DFT results

Calculations on the band of the rock of OH2 bonded to La (mixed with the wag of OH2 bonded to La; one mode per cell) at the reacting site after the step La-O-H* + Hf(NMe2)4 → La-O-Hf(NMe2)3* + HNMe2 (earlier: LaCp3 binds at O-H and loses Cp as CpH, then H2O replaces the grafted group's Cp with OH, releasing CpH (twice)) on (101)-oriented alpha-cristobalite SiO$_{2}$ with 4.9 Q3 Si-OH surface sites per nm² (simulation cell of 1.6 nm²) with PBEsol (remark: such values missed their lab check in r2SCAN+rVV10; another conformer than in r2SCAN+rVV10; other bonds also changed, which the equation doesn't show; the product may have lower forms) yield a harmonic wavenumber of 884 cm⁻¹.